SrAl₂ZrO₆ (space group No. 155) / HSE06 / computed band-gap energy 5.0 eV
Sr₂HfPbO₆ (space group No. 123), pressure: 6 GPa / PBE / computed band-gap energy 2.4 eV